Simulation summary

According to PBE, AgTlSTe in P1, #1 has a volume of 31 Å³/atom.
At the PBEsol level, Ni4Cd3Si3 in Pm (+2.4% biaxial strain in the (100) plane) shows a volume of 15 Å³/atom.
According to PBE, VAlO3 in R3c, #161 (ISPIN = 1) has a volume of 9 Å³/atom.
At the PBEsol level, MnPt2Co in P3m1, #156 (remark: not the ground state) shows a volume of 14 Å³/atom.
According to PBEsol, K2AuGaH6 in Fm-3m (at 3 GPa) has a volume of 11 Å³/atom.
According to PBEsol, MnCrAsCl in P3m1, #156 (4 GPa) has a volume of 16 Å³/atom.
According to r2SCAN, ZrAl in P4/mmm, #123 has a volume of 19 Å³/atom.
At the MACE-MPA-0 (machine-learned potential) level, SnGe2Se3 in C2/m, #12 (+2.25% (010) biaxial strain) shows a volume of 25 Å³/atom.